First-principles data

reaction SiH3CH3* → CH3* + SiH3* on Si-terminated NiSi2(111) precovered with 5.2 CH2CHCH2 per nm², surface cell area 1.15 nm² by RPBE//rev-vdW-DF2 (remark: the layer has a lower arrangement that the search missed; the barrier may be too high, as the path starts above the reactants' lowest state; the layer rearranges into a higher form than its reference, and a lower one may exist; the search may have missed a lower arrangement of the layer) -> transition-state energy referenced to the vapor-phase reactant 4.26 eV
monoclinic HfO2 (P21/c), Lu on Hf's site next to Sc on Hf's site, charge -1, spin 1/2, about C1 symmetry, nucleus: O with 1 Sc at 2.10 Å, 1 Hf at 2.20 Å and 1 Lu at 2.24 Å, with the most spin by r2SCAN on HSE06 geometries (remark: this charge is never the stable one; in a test radical the isotropic part was over 25% off the all-electron value) -> ¹⁷O A_iso -83.5 MHz, A_dip(¹⁷O) (A∥ = A_iso + 2A_dip) -108 MHz